{"compound": "Ge4SSe2Te", "space_group": "Pm", "method": "PW91", "remark": "doubtful", "electron effective mass m* [m₀]": 0.23}
{"compound": "HfZr2TiSe8", "space_group": "I-42m", "method": "GGA-PBE", "remark": "doubtful: the gap is so narrow that the bands may be inverted", "electron effective mass m* [m₀]": 1.65}
{"compound": "trigonal AgCuCl2", "space_group": "P3m1", "system": "ε_biax = +2.4% in the (0001) plane", "method": "r²SCAN", "electron effective mass m* [m₀]": 0.28}
{"compound": "Ba3SrTa2O9", "space_group": "P63/mmc", "method": "r²SCAN", "remark": "doubtful", "electron effective mass m* [m₀]": 1.41}
{"compound": "tetragonal Li2ZnSnS4", "space_group": "I-4", "method": "vdW-DF-cx", "electron effective mass m* [m₀]": 0.37}
{"compound": "MgLaYO4", "space_group": "I4mm", "method": "LDA (VWN)", "electron effective mass m* [m₀]": 0.54}
{"compound": "tetragonal LuAgS2", "space_group": "I4_1/amd", "system": "ε_biax = -0.8% in the (100) plane", "method": "r²SCAN", "electron effective mass m* [m₀]": 0.29}
{"compound": "ZnO", "space_group": "F-43m", "system": "+5.4% shear strain between [001] and [110]", "method": "GGA-PBE", "electron effective mass m* [m₀]": 0.13, "measured": "unstrained ZnO (P63mc): electron mass 0.24 m_e (298 K)"}
{"compound": "monoclinic W4S5Se3", "space_group": "Pm", "system": "ε_biax = +2% in the (001) plane", "method": "PBE+D3(BJ)", "electron effective mass m* [m₀]": 0.48}
{"compound": "hexagonal Y2ScAlO6", "space_group": "P-6m2", "method": "GGA-PBEsol", "electron effective mass m* [m₀]": 0.88}
{"compound": "monoclinic SnSi7C8", "space_group": "Pm", "method": "GGA-PBEsol", "electron effective mass m* [m₀]": 0.34}
{"compound": "rhombohedral Cd5S3Se2", "space_group": "R3m", "system": "external pressure of 4 GPa", "method": "mBJ", "electron effective mass m* [m₀]": 0.22}
{"compound": "hexagonal H4NF", "space_group": "P6_3mc", "system": "under biaxial strain of +1% in the (0001) plane, other dimensions fixed", "method": "DFT-LDA", "electron effective mass m* [m₀]": 0.62}
{"compound": "SnSiP2", "space_group": "R3m", "method": "GLLB-SC", "electron effective mass m* [m₀]": 0.35}
{"compound": "tetragonal InPS4", "space_group": "I-4", "system": "uniaxially strained by +3% along [100], zero transverse strain", "method": "GLLB-SC", "electron effective mass m* [m₀]": 0.51}
{"compound": "CaPbTi2O6", "space_group": "P4mm", "system": "+2.4% uniaxial strain along [110]", "method": "GLLB-SC", "remark": "doubtful", "electron effective mass m* [m₀]": 0.90}
{"compound": "rhombohedral Zr2Si3C5", "space_group": "R3m", "method": "r²SCAN", "electron effective mass m* [m₀]": 0.52}
{"compound": "Be3MgS3Se", "space_group": "R3m", "method": "GGA-PBEsol", "electron effective mass m* [m₀]": 0.39}
{"compound": "cubic KSrZrNbO6", "space_group": "F-43m", "method": "LAK", "electron effective mass m* [m₀]": 0.54}
{"compound": "SbNbC2", "space_group": "R3m", "method": "DFT-LDA", "electron effective mass m* [m₀]": 0.40}
{"compound": "tetragonal Cs2SnPbCl6", "space_group": "P4/mmm", "method": "DFT-LDA", "electron effective mass m* [m₀]": 0.14}
{"compound": "monoclinic HfSi5N8", "space_group": "Pm", "method": "SCAN", "remark": "doubtful", "electron effective mass m* [m₀]": 1.39}
{"compound": "rhombohedral calcium cyanamide (CaCN2)", "space_group": "R-3m", "system": "+1.5% shear, axes [0001] and [1-100]", "method": "PW91", "electron effective mass m* [m₀]": 0.62}
{"compound": "ScAl3O6", "space_group": "R3", "method": "GGA-PBEsol", "electron effective mass m* [m₀]": 0.75}
{"compound": "Li2Sr6SbAsO12", "space_group": "R-3", "system": "-0.8% biaxial strain in the (11-20) plane", "method": "GGA-PBEsol", "electron effective mass m* [m₀]": 0.44}
{"compound": "monoclinic Os2GaP", "space_group": "P2_1", "method": "GGA-PBE", "remark": "doubtful: the gap is so narrow that the bands may be inverted", "electron effective mass m* [m₀]": 1.48}
{"compound": "Sn2SiGe7C10", "space_group": "C2", "system": "+2.25% shear strain between [100] and [001]", "method": "GFN1-xTB (tight binding)", "electron effective mass m* [m₀]": 0.52}
{"compound": "monoclinic TlCu7O4", "space_group": "P2/m", "method": "GGA-PBE", "electron effective mass m* [m₀]": 0.20}
{"compound": "monoclinic GeSiN2O", "space_group": "Cc", "system": "uniaxially strained by +1% along [010]", "method": "BLYP", "electron effective mass m* [m₀]": 0.50}
{"compound": "monoclinic hafnium oxide (HfO2)", "space_group": "P2_1/c", "system": "lattice parameters set to TiO2 values", "method": "GGA-PBEsol", "electron effective mass m* [m₀]": 0.85}
{"compound": "HfZrTi2O8", "space_group": "Pm", "system": "+1.6% biaxial strain in the (001) plane", "method": "GGA-PBE", "electron effective mass m* [m₀]": 1.04}
{"compound": "rhombohedral In2GaAlO6", "space_group": "R3", "method": "revPBE", "electron effective mass m* [m₀]": 0.24}